First-principles data

DFT-r2SCAN run on hexagonal strontium zinc copper arsenide Sr₂ZnCuAs₂ [P6̄m2] finished: heat of formation = -0.86 eV/atom
DFT-r2SCAN run on cubic Pt-Rh-Cu compound PtRhCu₂ [Fm3̄m] finished: heat of formation = 0.00 eV/atom
DFT-r2SCAN run on Mg5S4Se [R3m] finished: heat of formation = -1.62 eV/atom
optB88-vdW run on BaAuZn2Ga [Imm2] (remark: doubtful: it includes the strain energy of another functional's geometry) finished: heat of formation = -0.45 eV/atom